First-principles data

ZnO:Y (P63mc, [Y] = 2.6×10²¹ cm⁻³, 6.25% of Zn sites), periodic array of neutral dopants, at the undoped r2SCAN lattice, no spin-orbit coupling / HSE06 on r²SCAN geometries (remark: this method missed its lab check) / free-carrier optical mass for light polarised along c (rigid-band host, equal electron concentration) 0.538 m0 / basal-plane (⊥ c) electron conductivity mass of the pristine host under equivalent rigid-band n-type doping 0.557 m0
a-SiO2 (4.1 OH/nm²), inhibitor layer of acetic acid (bound by AcOH + OH* → C2H3O2* + H2O), 1.45 nm² cell / HSE06-D3(BJ)//r²SCAN+rVV10 (remark: r2SCAN+rVV10 missed its lab check on layers' densities and losses; one patch of a glass that a learned potential made; the slab has a lower form) / reaction energy per newly adsorbed molecule as the surface density rises from 0 to 0.7 molecules/nm² -0.17 eV / reaction energy per newly adsorbed molecule as the surface density rises from 0.7 to 1.4 molecules/nm² 0.20 eV / reaction energy per newly adsorbed molecule as the surface density rises from 1.4 to 2.1 molecules/nm² 0.03 eV / reaction energy per newly adsorbed molecule as the surface density rises from 2.1 to 2.8 molecules/nm² 0.22 eV / reaction energy per newly adsorbed molecule as the surface density rises from 2.8 to 3.4 molecules/nm² 0.14 eV / reaction energy per newly adsorbed molecule as the surface density rises from 3.4 to 4.1 molecules/nm² 0.63 eV